DFT results

formula & system & theory & remark & thermodynamic transition level ε(+1/0) relative to the valence band maximum of amorphous La$_2$O$_3$ [eV] \\
\hline
near-interface oxygen vacancy in a-La$_2$O$_3$/a-SiO$_2$ & depth in a-La$_2$O$_3$ = 0.5 Å, relative to interface 1 & TASK & one site in one model; the same calculation in HSE06 missed its lab check & 2.27 \\